Al2Na2PoTe3 [Fmm2, orthorhombic]
functional: r²SCAN
mean electron effective mass: 0.30 m_e

AuTe2Y [R-3m, rhombohedral]
functional: PBEsol
mean electron effective mass: 0.25 m_e